First-principles data

At the r2SCAN meta-GGA level, tantalum niobium germanide (TaNb2Ge6) (C222) shows a tantalum 5d density of states at the Fermi energy per eV per tantalum atom of 0.82, a niobium 4d density of states at the Fermi energy per eV per niobium atom of 0.96, a germanium 4s density of states at the Fermi energy per eV per germanium atom of 0.035 and a germanium 4p density of states at the Fermi energy per eV per germanium atom of 0.16.
At the r2SCAN meta-GGA level, the Zn-Ga-Al compound Zn8Ga6Al (R-3) shows a mean atomic volume of 16.8 A^3/atom.
At the r2SCAN meta-GGA level, the V-Ir-Pt compound V6IrPt (Pm-3) shows an elastic modulus c11 of 457 GPa, an elastic modulus c12 of 141 GPa and an elastic modulus c44 of 101 GPa.
According to r2SCAN meta-GGA, KCeBe2H8 (R-3m) has a mean atoms-in-molecules (AIM) charge on K of 0.84 e, a mean atoms-in-molecules (AIM) charge on Ce of 1.95 e, a mean atoms-in-molecules (AIM) charge on Be of 1.62 e and a mean atoms-in-molecules (AIM) charge on H of -0.75 e.
According to r2SCAN meta-GGA, the Ca-Sc-Au-Ga compound CaScAu4Ga2 (R-3m) has a first-neighbor distance r(Au–Ga) of 2.74 Å, a first-neighbor distance r(Sc–Au) of 2.74 Å and a first-neighbor distance r(Ca–Au) of 3.03 Å.
At the r2SCAN meta-GGA level, BiPtScO6 (P42nm) shows an electron effective mass in the ab plane of 0.47 m₀ and an electron m* (∥ c) of 0.62 m₀.
At the r2SCAN meta-GGA level, the Sr-In-Sn compound SrIn2Sn6 (Cmmm) shows an average Bader volume of Sr of 19.7 Å^3, an average Bader volume of In of 26.3 Å^3 and an average Bader volume of Sn of 30.6 Å^3.
At the r2SCAN+rVV10 level, C12H12Cl2N2Pt (C2/c) shows an unsigned quadrupole coupling constant (QCC) of Cl of 39.5 MHz and a highest zero-field quadrupole resonance frequency of the Cl nuclei of 19.8 MHz.